First-principles data

Crystal, Symmetry, Functional, Result, expt.
tetragonal IrAl2O6, P4_2/mnm, DFT (r2SCAN), density 6.67 g/cm3; cohesive energy per atom 5.62 eV per atom; Fermi-level density of states 0.126 per eV per atom, -
tetragonal CrSe, P4_2/mmc, DFT (r2SCAN), density 4.56 g/cm3; cohesive energy per atom 3.58 eV per atom, "CrSe (hexagonal, P63/mmc): density = 6.1 g/cm³ (298 K)"
hexagonal HgKAs, P6_3/mmc, DFT (r2SCAN), density 5.83 g/cm3; formation energy with respect to competing phases -39 meV per atom; cohesive energy per atom 1.85 eV per atom; Fermi-level density of states 0.03 per eV per atom, -
tetragonal TaCu2PN4, I-4, r2SCAN+rVV10, density 7.52 g/cm3; formation energy with respect to competing phases 79 meV per atom; cohesive energy per atom 5.44 eV per atom, -
monoclinic CoMn2O6H, P2_1, r2SCAN+rVV10, density 5.43 g/cm3; formation energy with respect to competing phases 22 meV per atom; cohesive energy per atom 4.87 eV per atom, -
GaI, Fm-3m, DFT (r2SCAN), density 4.59 g/cm3; cohesive energy per atom 2.34 eV per atom, -
CuBe3, P63/mmc, DFT (PBE), density 4.22 g/cm3; formation energy with respect to competing phases 57 meV per atom; cohesive energy per atom 3.73 eV per atom; Fermi-level density of states 0.22 per eV per atom, -
LiAl, P63/mmc, DFT (PBE), density 1.70 g/cm3; cohesive energy per atom 2.61 eV per atom; Fermi-level density of states 0.15 per eV per atom, "LiAl (δ, cubic, Fd-3m): density = 1.725 g/cm³"